| crystal | symmetry | case | functional | remark | result | observed |
|---|---|---|---|---|---|---|
| hexagonal Ti₃Sn | - | Pt on the Sn site (Pt_Sn), 1-in-6 replacement | r²SCAN+D3(BJ)+SOC | - | substitutional energy -0.35 eV | - |
| hexagonal Sc₂AlN | #194 | C on the N site (C_N), C doping level: 12.5% | MS-PBEl | - | N(E) within ~0.4 eV of EF 0.485 states/eV per atom | - |
| monoclinic Na₂CdSiSe₂S₂ | #5 | - | DFT-LDA | - | mean atomic volume 20.8 Å³ per atom | - |
| tetragonal PtPdSn₄ | #123 | Ag on the Pt site (Ag_Pt), 1-in-4 replacement | r2SCAN meta-GGA | - | substitutional energy 1.80 eV | - |
| Rh4InSe8 | F-43m | (001) surface, 15.8 Å film | DFT (PBEsol) | - | work function 5.19 eV | - |
| InPO4 | I41/amd | - | HSE06 hybrid DFT | - | calculated maximum bandgap in the neighbourhood of the Fermi energy 5.133 eV; calculated E_LUMO − E_HOMO 5.133 eV | InPO4 (orthorhombic, Cmcm): band gap 4.5 eV |
| AgF | P63/mmc | neutral F interstitial, 36-atom cell, F-rich | DFT (PBEsol) | - | formation enthalpy -0.53 eV | - |
| tetragonal LaZnAl₂Si | #107 | neutral antisite La on the Al sublattice (La_Al), 25-atom simulation cell | WC | - | N(E) within ~0.4 eV of EF 0.475 states/eV per atom | - |
| tetragonal Ta₇Nb | #139 | Zr on the Ta site (Zr_Ta) (site 1 of 3), Zr doping level: 14.3% | PBEsol+SOC | - | N(E) within ~0.4 eV of EF 1.447 states/eV per atom | - |
| rhombohedral Cs₄BeP₂ | #166 | (101̄0) face, 5.2 Å thin film | r2SCAN meta-GGA | doubtful: two programs disagree under PBEsol | electron affinity (EA) 1.00 eV | - |
| tetragonal ZrPt₂Ag | #139 | Ga on the Pt site (Ga_Pt), 1-in-16 replacement | HSE03 | - | N(E) within ~0.4 eV of EF 0.311 states/eV per atom | - |
| orthorhombic Co₄BC | #43 | - | r²SCAN+rVV10 | - | calculated bandgap 0.00 eV | - |
| orthorhombic Ca₂Pt₄ZnSn₃ | #21 | Al on the Sn site (Al_Sn) (4-fold site), 1-in-9 replacement | DFT (PBEsol) | - | substitutional energy -0.52 eV | - |
| hexagonal RuCo₃ | #187 | neutral Ru vacancy (V_Ru), 36-atom simulation cell | r2SCAN meta-GGA | - | average nearest-neighbor outward relaxation at the defect site -0.040 Å; largest displacement of a host atom 0.056 Å | - |
| Au2Zn2Al | - | (010) film, about 14 Å thick (on the ordered crystal's own axes), with Ni for the outermost Au | HSE06 hybrid DFT | - | calculated bandgap 0.00 eV | - |
| Co5NiAg2 | Cm | Au substituting for Ag (next to 2 Ag and 11 Co), 1 in 6 | DFT (PBEsol) | - | cell length a 9.064 Å; cell parameter along the b axis 2.588 Å; cell length c 8.762 Å; ⟨dNN⟩ (dopant site, 13-fold coordination) 2.673 Å; ΔV_atom/V_atom 0.155 % | - |